First-principles data

Q: What does PBEsol give for iron trialuminide (FeAl3) (P4_2/mnm, tetragonal)?
A: The volume per atom is 15.2 Å^3/atom.

Task: estimate the r2SCAN result for Au4AgMgCa (I-4m2, tetragonal).
Answer: volume per atom 19.4 Å^3/atom

Task: estimate the PBEsol result for NiCrP (Pnma, orthorhombic) (remark: not the ground state).
Answer: volume per atom 10.9 Å^3/atom

Q: What does PBEsol give for CuAlSeS (P-4)?
A: The volume per atom is 19.6 Å^3/atom.